Computed values

| crystal | space group | theory | volume [Å³ per atom] |
|---|---|---|---|
| Rb2CaZn2Se4 | C2/m | r2SCAN | 28.2 |
| GeTeSe | P2_1/c | rev-vdW-DF2 | 30.1 |
| TiAg4 | Immm | HSE06 | 17.2 |
| PtNi2Te3SeS2 | P1 | rev-vdW-DF2 | 19.9 |
| Ti3Ni2Pt2Bi4 | C2 | r2SCAN | 21.3 |
| Ba2AsH | P4/nmm | PET-MAD-S 1.6 (machine-learned potential) | 28.9 |
| PdNiSn | P21/m | HSE06 | 15.6 |
| Al2Mo4W | R3m | EAM (force field) | 16.2 |